Formula, Space group, Method, Average bond length from Ta to its 4 closest atoms [Å]
TaZr3Si2Ge2, "Fmmm, No. 69", DFT-PBE, 2.718